crystal; case; method; remark; result
In-Zn-O in the amorphous phase (In:Zn at. ratio 1:5); "Zn atom (with a share of the trapped electrons; neighbours O at 1.86, 1.92 and 1.93 Å; nearest metal Zn at 2.81 Å; 3.41 Å from the defect) at an O vacancy (charge 0; the missing O was bonded to 4 Zn; nearest metals Zn at 1.6 Å, Zn at 1.7 Å, Zn at 1.8 Å, Zn at 2.0 Å and Zn at 3.4 Å)"; HSE06 on r²SCAN geometries; "such values missed their lab check; a learned potential made the glass"; "quadrupole coupling C_Q of ⁶⁷Zn 55.3 MHz; field-gradient asymmetry η 0.25"
Ga-Zn-O in the amorphous phase (Ga:Zn at. ratio 1:5); Zn atom (bonded to 4 O at 1.94 to 2.11 Å), sample 6, generated by quenching, no defect introduced; HSE06 on r²SCAN geometries; "such values missed their lab check; a learned potential made the glass"; quadrupole coupling C_Q of ⁶⁷Zn -19.2 MHz